We ran r2SCAN+rVV10 on a bilayer of α-In2Se3 (fourfold side down) on α-In2Se3 (fourfold side up) midway between AcBbA BcCaB and AcBbA CaAbC stacking (P_⊥ = 1 GPa, sites bottom → top, anions uppercase) (remark: not checked against measurements; a layer's own planes slip at some shifts, so it may keep its form only by symmetry) and found that its energy (enthalpy) relative to AcBbA BcCaB stacking is 31.63 meV per unit cell and its spacing of the atomic planes bounding the van der Waals gap is 3.082 Å.